DFT results

HSE06 hybrid DFT gives an O vacancy (charge +1; the missing O was bonded to 2 In and 1 Ga; nearest metals Ga at 1.7 Å, In at 2.0 Å, In at 2.3 Å, Ga at 3.3 Å and Zn at 3.8 Å) in amorphous InGaZnO4 with a low mass density of 4.75 g cm⁻³ (remark: not checked against measurements; a learned potential made the glass) an E(q) − [E(q+1) + E(q−1)]/2 (positive means charge state q is never stable) of 0.75 eV.